Calculated properties

According to DD-PBE0 on HSE06 geometries, Ge on Ga's site next to Li on Ga's site in wurtzite GaN [P63mc] (charge 0, spin 1/2, about Cs symmetry, nucleus: Ge with 4 N at 1.83 to 1.89 Å, part of the defect, 5.12 Å from the atom with the most spin) (remark: the isotropic part lacks core polarization) has a ⁷³Ge Fermi contact hyperfine interaction of 0.05 MHz and a ⁷³Ge anisotropic hf coupling A_aniso (A∥ = A_iso + 2A_aniso) of -0.08 MHz. At the DFT-PBEsol level, polar orthorhombic (Pca21) HfO2 with C on 3.12% of the anion sites and compensating vacancies on 3.12% of the O sites (mechanically free Hf32C2O60 cell, single-domain switching, spacer layers turning polar and polar layers nonpolar) (remark: not checked against measurements; an electronic state is unsure) shows an energy of the switched state referenced to the as-built state, dopants staying on the same sites of 36.6 meV per formula unit and a ½ΔP on switching, c-axis component of 45.8 μC/cm2.